Calculated properties

Calculations on BaCF (space group #12) with hybrid DFT (HSE06) yield a theoretical energy band gap of 4.60 eV.
With PET-OMAD-S+D3(BJ) (machine-learned potential), we obtain for Cu2ZnSnS3Se (space group #1) a lowest zone-center optical phonon frequency (negative if imaginary) of 62.81 cm-1.
With DFT (PBEsol), we obtain for LiAgP2 (space group #12) a lowest zone-center optical phonon frequency (negative if imaginary) of 68.48 cm-1.
With hybrid DFT (HSE06), we obtain for HfZr4Zn (space group #123) (remark: doubtful: it includes the strain energy of another functional's geometry) a ΔEf of -0.04 eV per atom.